First-principles data

We ran DFT (r2SCAN) on the (11-20) surface plane of rhombohedral LaScSe2 (R-3m, rhombohedral) (t_film = 15.9 Å) and found that its surface energy σ is 0.90 J/m2.
When the (101) surface plane of tetragonal Sc5Au4In (P4/mmm, tetragonal) (t_film = 9.9 Å) is calculated with DFT (r2SCAN), the surface energy σ is 1.47 J/m2.